Task: estimate the HSE06 result for Si7C3Ge4 in Cm.
Answer: D(E) averaged from about 0.4 eV below to about 0.4 eV above EF 0.045 states/eV per atom

Q: What does HSE06 give for In incorporated on the Zn sublattice (In(Zn)) (next to 4 Au, 4 Ir and 6 Zn) in Au1 Ir2 Zn3 in No. 123 (sublattice concentration 1/12)?
A: The D(E) averaged from about 0.4 eV below to about 0.4 eV above EF is 0.185 states/eV per atom.